Simulation summary

Formula  Space group  System  Functional  Remark  Result
Ru8Sn  I4/mmm  -  PBEsol  -  N(E) within ~0.2 eV of E_F 0.852 states/eV per atom
Ba2AgCd4Al3  P-4m2  on the lattice of Ba2AgIn4Al3  LDA  doubtful  N(E) within ~0.2 eV of E_F 0.651 states/eV per atom
Ni7Ge  P-6m2  +3.6% biaxial strain in the (0001) plane  PBEsol+SOC  -  N(E) within ~0.2 eV of E_F 1.582 states/eV per atom; max. atomic spin moment m_s 0.624 Bohr magnetons; maximum on-site orbital magnetic moment (absolute value) 0.079 Bohr magnetons
HfRhIn5  P4/mmm  -  HSEsol  -  N(E) within ~0.2 eV of E_F 0.303 states/eV per atom
Fe6TlSn  P4/mmm  -  AM05  -  N(E) within ~0.2 eV of E_F 0.923 states/eV per atom; spin polarisation of the electronic states near the Fermi level -47.91 %; max. atomic spin moment m_s 2.629 Bohr magnetons
W2MoO6  P-31m  -  WC  doubtful: the average over energy may be far from the value at the Fermi level itself, and can even change the other way  N(E) within ~0.2 eV of E_F 0.428 states/eV per atom
MgSc2Fe  P4/mmm  +2% biaxial strain in the (001) plane, other dimensions held  AM05  -  N(E) within ~0.2 eV of E_F 0.501 states/eV per atom; energy relative to the unstrained structure 8.683 meV/atom; half-trace of the in-plane stress tensor (compression negative) 3.604 GPa
CoRh  Pnma  -  MS-B86bl  -  N(E) within ~0.2 eV of E_F 1.205 states/eV per atom; spin polarisation of the electronic states near the Fermi level 14.64 %; max. atomic spin moment m_s 1.948 Bohr magnetons
Al5N2P2Bi  I-4m2  -  r²SCAN  doubtful  N(E) within ~0.2 eV of E_F 0.247 states/eV per atom
Au8In  I4/mmm  -  optPBE-vdW  doubtful  N(E) within ~0.2 eV of E_F 0.331 states/eV per atom
TiNi4Au  F-43m  at 10 GPa  vdW-DF3-opt2  -  N(E) within ~0.2 eV of E_F 0.612 states/eV per atom
Nb3B4  Immm  +2.4% uniaxial strain along [100]  PBEsol  -  N(E) within ~0.2 eV of E_F 0.288 states/eV per atom; energy relative to the unstrained structure 8.930 meV/atom; uniaxial stress σ (positive in tension) 11.61 GPa
FeMg6Ge2  P-62m  -4.5% biaxial strain in the (11-20) plane  PBEsol  -  N(E) within ~0.2 eV of E_F 0.348 states/eV per atom; spin polarisation of the electronic states near the Fermi level -4.48 %; max. atomic spin moment m_s 1.767 Bohr magnetons; energy relative to the unstrained structure 32.94 meV/atom; half-trace of the in-plane stress tensor (compression negative) -6.933 GPa
PtCu6Al  P-6m2  on the lattice of PtCu6In  r2SCAN-L  doubtful  N(E) within ~0.2 eV of E_F 0.356 states/eV per atom
TiMoPtSi3  Amm2  -  optB88-vdW  -  N(E) within ~0.2 eV of E_F 0.573 states/eV per atom
HfTiCu  Cmmm  -  PBEsol  -  N(E) within ~0.2 eV of E_F 0.577 states/eV per atom; isotropic shear modulus μ (Hill approximation) 58.39 GPa; isotropic Young's modulus in the Voigt–Reuss–Hill (VRH) scheme 152.6 GPa; Poisson's ratio (Hill) 0.307; longitudinal wave speed c_L in a polycrystal 4.643 km s⁻¹; transverse elastic wave velocity in the polycrystal 2.452 km s⁻¹